{"formula": "manganese-containing Σ = 5 (001) twist boundary in face-centred cubic Ir", "case": "Ir-site substitution, solute areal density 2.71 nm⁻²", "xc": "DFT-LDA", "μ(Mn solute) [Bohr magnetons]": 3.17}
{"formula": "manganese at the symmetric [-111] tilt boundary Σ7 (321) of bcc molybdenum", "case": "Mo-site substitution, solute areal density 5.38 nm⁻²", "xc": "GGA-PBEsol", "remark": "the solute changed the boundary's structure; the functionals differ on the solute's moment", "μ(Mn solute) [Bohr magnetons]": 0.93}
{"formula": "Mn substituting for Al at the Σ7 (321)[-111] symmetric tilt grain boundary in CsCl-type RuAl", "case": "3.0 solute atoms per nm²", "xc": "GGA-PBEsol", "remark": "the solute's site lies off the boundary plane", "μ(Mn solute) [Bohr magnetons]": 2.60}